## HfO8Ti2Zr (space group Cm)
DFT (PBEsol) results
remark: doubtful: this method may have relaxed the cell to another structure than the given one
electron effective mass: 0.86 m_0

## PbBe3O4 (space group P-62c)
MACE-MPA-0 (machine-learned potential) results
remark: without LO-TO splitting
highest phonon wavenumber at q = 0 (without LO–TO splitting): 880 cm-1

## Ba4MgZnAs4 (space group I222), -0.75% biaxial strain in the (001) plane
HSE06@PBE results
remark: doubtful: the step to a band edge, which was taken from another method's bands, may not hold here
computed Eg^dir: 1.370 eV

## RbPtCrF7 (space group Cmcm)
PBE+U results
unit-cell parameter a: 6.417 Å
b lattice parameter: 12.29 Å
cell length c: 7.949 Å

## WS2 (space group P63/mmc), +2% biaxial strain in the (0001) plane
GFN1-xTB (tight binding) results
frequency of the lowest Γ-point optical mode (negative values denote imaginary frequencies): 22.30 cm-1

## SiSn (space group F-43m)
DFT (PBEsol) results
mean atomic volume: 27 Å³ per atom

## ClF2K (space group R-3m)
DFT (PBEsol) results
ρ: 2.691 g cm⁻³
average nearest-neighbor distance ⟨dNN⟩: 2.082 Å
unit-cell parameter a: 5.108 Å
cell length c: 9.220 Å
mean bond length between the K site and its 2 nearest neighbours: 2.751 Å

## HgInO2 (space group P4mm)
DFT (PBEsol) results
D(E) averaged from about 0.2 eV below to about 0.2 eV above EF: 0.351 states/eV per atom

## TiNiSi4 (space group R-3m)
r2SCAN meta-GGA results
remark: doubtful: it includes the strain energy of another functional's geometry
formation energy from the elements: -0.3 eV/atom

## BiCuMn2Se4 (space group Cm)
DFT-LDA results
computed band gap: 0.3 eV

## CoMn6Mo (space group P-6m2)
DFT (PBEsol) results
formation energy from the elements: 0.1 eV/atom

## Zr2Ti3N5 (space group R-3m)
PET-OMat-S (machine-learned potential) results
mean atomic volume: 11 Å³ per atom